Calculations on Hg replacing In (next to 1 As and 3 Sb) in GaAlIn2Sb3As (P1) (1 out of 8) with DFT (r2SCAN) yield a substitutional energy of 1.09 eV.
With PET-MAD-S 1.6 (machine-learned potential), we obtain for Ge replacing N (next to 1 Al and 5 Sc) in AlSc3N4 (Cmmm) (1 out of 16) a substitutional energy of 8.29 eV.